trigonal TaPt3Se6Te2 (P3m1) | SOGGA (remark: doubtful: it includes the strain energy of another functional's geometry) | enthalpy of formation: -0.4 eV per atom
cubic PbMgYTaO6 (F-43m) | DFT-PBEsol | enthalpy of formation: -2.6 eV per atom
tetragonal Sc2Ni9Ga (P4/mmm) | PET-OMat-S (machine-learned potential) | enthalpy of formation: -0.4 eV per atom
rhombohedral CoNi (R-3m) | optB86b-vdW | enthalpy of formation: 0.0 eV per atom
rhombohedral Ag3CuBr8 (R-3m) | vdW-DF2 | enthalpy of formation: -0.6 eV per atom
rhombohedral In4BNSb4 (R3m) | DFT-r2SCAN | enthalpy of formation: 0.2 eV per atom
Ti3Ni2Al (P4/mmm) | vdW-DF-cx (remark: doubtful: it includes the strain energy of another functional's geometry) | enthalpy of formation: -0.4 eV per atom
FeVO4 (Cmmm) | DFT-r2SCAN (remark: doubtful: the cell may not be fully relaxed) | enthalpy of formation: -2.0 eV per atom [experiment: FeVO4 (P-1): formation enthalpy -277.72 kcal/mol (298 K)]
monoclinic Pb7SnS6Se2 (P2/m) | TM (remark: doubtful: it includes the strain energy of another functional's geometry) | enthalpy of formation: -0.6 eV per atom
trigonal H2Pb2O3 (P-3m1) | r2SCAN+rVV10 | enthalpy of formation: -1.1 eV per atom
orthorhombic RhRu5 (Cmmm) | PET-OMat-S (machine-learned potential) | enthalpy of formation: 0.1 eV per atom
orthorhombic Zr2TiPd2Si3 (Cmc21) | DFT-r2SCAN | enthalpy of formation: -0.9 eV per atom